copper (Fm-3m, no. 225), Bi impurity on the (111) surface, unreconstructed, with the A step (close-packed, with a square microfacet), on the vicinal (557) surface with terraces 12.4 Å wide, one Bi per 7.6 Å of step, with Bi in place of a step-edge Cu atom by PBEsol → height above the unrelaxed step edge 0.40 Å, offset from the unrelaxed step edge towards the lower terrace 0.19 Å, shortest Bi-Cu distance 2.65 Å